{"formula": "ordered SnS0.2Se0.8", "sg": "C2/m, #12", "case": "at 6 GPa", "xc": "DFT-r2SCAN", "mean atomic volume [Å³ per atom]": 24.4}
{"formula": "MgHg2Se3", "sg": "P-3m1, #164", "xc": "DFT-r2SCAN", "mean atomic volume [Å³ per atom]": 22.9}
{"formula": "Ba2Ti2O5", "sg": "Pmmm, #47", "xc": "DFT-PBEsol", "mean atomic volume [Å³ per atom]": 14.0}
{"formula": "NiMn2S4", "sg": "C2/m, #12", "xc": "PET-OMat-S (machine-learned potential)", "remark": "not the ground state", "mean atomic volume [Å³ per atom]": 14.3}
{"formula": "Co2PtNi", "sg": "Pmmm, #47", "xc": "DFT (LDA)", "mean atomic volume [Å³ per atom]": 11.4}
{"formula": "W3Mo2Ru3", "sg": "Pm, #6", "case": "at 10 GPa", "xc": "DFT-r2SCAN", "mean atomic volume [Å³ per atom]": 14.7}
{"formula": "Sc3As2Se", "sg": "P6_3/mmc, #194", "case": "-3% uniaxial strain along [0001]", "xc": "DFT-r2SCAN", "mean atomic volume [Å³ per atom]": 20.4}
{"formula": "ordered Ga0.5Al0.5Bi", "sg": "Pmm2, #25", "case": "-1.5% biaxial strain in the (001) plane", "xc": "DFT-PBEsol", "mean atomic volume [Å³ per atom]": 31.4}